Computed values

According to DFT (LDA), monoclinic SiBr$_{4}$ (C2/c) has a conduction-band effective mass of 1.68 m_e.
At the DFT-HSE06 level, tetragonal Ga$_{2}$TeSe$_{4}$ (I4/m) (uniaxial strain ε = -1% along [001]) shows a conduction-band effective mass of 0.26 m_e.
According to DFT-HSE06, monoclinic C$_{5}$RuSe$_{5}$ (C2/c) (pressurized to 8 GPa) has a conduction-band effective mass of 0.63 m_e.
At the TASK level, trigonal Ga$_{6}$Te$_{2}$Se$_{3}$S (P3m1) shows a conduction-band effective mass of 0.21 m_e.
According to DFT-r2SCAN, trigonal BeCd$_{2}$Se$_{2}$Te (P3m1) has a conduction-band effective mass of 0.13 m_e.
At the DFT-r2SCAN level, scheelite-type SrMoO$_{4}$ (pressurized to 16 GPa) (remark: doubtful) shows a conduction-band effective mass of 3.18 m_e.
According to DFT-PBEsol, rhombohedral Na$_{2}$MgHgF$_{6}$ (sodium magnesium mercury fluoride) (R3) (R3 ordering, 77% unlike pairs) has a conduction-band effective mass of 0.65 m_e.
According to LDA+U, RTP (RbTiPO$_{5}$) (remark: doubtful) has a conduction-band effective mass of 2.22 m_e.
According to DFT-PBEsol, monoclinic Mg$_{3}$HgZn$_{2}$S$_{6}$ (magnesium mercury zinc sulfide) (Cm) has a conduction-band effective mass of 0.20 m_e.
According to TASK, PbCuSeF (P4/nmm) (remark: doubtful) has a conduction-band effective mass of 0.63 m_e.
According to DFT-r2SCAN, dolomite CaMgC$_{2}$O$_{6}$ (uniaxial strain ε = +0.8% along [11$\bar{2}$0]) (remark: doubtful: two programs disagree under PBEsol) has a conduction-band effective mass of 1.66 m_e.
According to DFT-r2SCAN, rhombohedral RbKSrCr$_{2}$O$_{8}$ (R3m) has a conduction-band effective mass of 2.98 m_e.
According to r2SCAN+D3(BJ), Ca2Al2Te5 (P-3m1) has a conduction-band effective mass of 0.18 m_e.
According to optB88-vdW, Mg2SnSiN4 (I-42m) (at 1.5 GPa) has a conduction-band effective mass of 0.25 m_e.
According to SCAN, monoclinic Ba$_{2}$SrZr$_{3}$O$_{9}$ (barium strontium zirconium oxide) (Pm) (using the Ba$_{2}$SrTi$_{3}$O$_{9}$ cell parameters) has a conduction-band effective mass of 0.61 m_e.
At the HSE06+D3 level, CO2 (P42/mnm) (at 4 GPa) (remark: doubtful: two programs disagree under rVV10) shows a conduction-band effective mass of 0.81 m_e.
According to LAK, rhombohedral SrBi$_{2}$SnO$_{6}$ (strontium bismuth tin oxide) (R3) (-2.4% (10$\bar{1}$0) biaxial strain) has a conduction-band effective mass of 0.65 m_e.
At the rev-vdW-DF2 level, Mo4S6TeSe (P1) shows a conduction-band effective mass of 0.67 m_e.
At the LAK level, triclinic Pb$_{5}$GeO$_{8}$ (P$\bar{1}$) (remark: doubtful) shows a conduction-band effective mass of 1.36 m_e.
At the r2SCAN+D3(BJ) level, triclinic C$_{18}$H$_{10}$Cl$_{2}$O$_{2}$S$_{2}$ (P$\bar{1}$) (pressurized to 1.5 GPa) (remark: doubtful) shows a conduction-band effective mass of 4.86 m_e.
At the DFT (LDA) level, monoclinic Cu$_{2}$SiSe$_{3}$ (Cc) shows a conduction-band effective mass of 0.07 m_e.
At the DFT-PBEsol level, orthorhombic Cu$_{2}$CdSiTe$_{4}$ (Aem2) (remark: doubtful: the gap is so narrow that the bands may be inverted) shows a conduction-band effective mass of 0.06 m_e.
According to PBEsol+D3(BJ), triclinic C$_{10}$H$_{2}$F$_{4}$O$_{2}$S (P$\bar{1}$) has a conduction-band effective mass of 1.10 m_e.
At the DFT-PBEsol level, monoclinic La$_{2}$WO$_{6}$ (lanthanum tungsten oxide) (C2/m) shows a conduction-band effective mass of 2.50 m_e.